Computed values

formula	case	functional	remark	A_iso(³¹P) [MHz]	dipolar ³¹P hyperfine coupling T (A∥ = A_iso + 2T) [MHz]
gallium monophosphide	phosphorus vacancy (V_P), charge -2, spin 1/2, about C2 symmetry, nucleus: P with 4 Ga at 2.34 to 2.41 Å, 2.41 Å from the atom with the most spin, mean of 2 alike	PBEsol on HSE06 geometries	this charge is never the stable one; the isotropic part lacks core polarization; in a test radical the isotropic part was over 25% off the all-electron value	75.7	9.85